Calculations on USr<sub>2</sub>CsO<sub>5</sub> (space group Immm, #71) with r²SCAN+U shifted to the HSE06 gap yield an index of refraction for a-polarized light (589 nm) of 1.88, a b-axis refractive index at 589 nm of 1.90 and a RI at 589 nm (along c) of 1.96. With r²SCAN + SOC, we obtain for Ca3SeO6 (space group P21/c) a valence-band spin splitting of 0.00 meV, a valence-band spin-splitting coefficient α of 0.00 eV Å, a spin splitting Δ<sub>CB</sub> of 0.00 meV and a linear spin-splitting coefficient of the conduction band of 0.00 eV Å. Calculations on Cu2ZnO4 (space group I41/amd) with GW (G0W0@r²SCAN) yield a computed band gap of 1.74 eV. Calculations on Sn<sub>3</sub>Pt<sub>12</sub>Ta (space group P4/mmm, #123) with r²SCAN yield an unscreened Drude ħω_p of 2.26 eV, a lowest bare plasma energy over all polarisations of 1.76 eV, a ħω of the lowest plasmon of 22.85 eV, a fraction of incident sunlight absorbed by an opaque specimen of 44 %, a daylight transmission at 10 nm thickness of 11 % and a hyperbolic window width of 0.00 eV.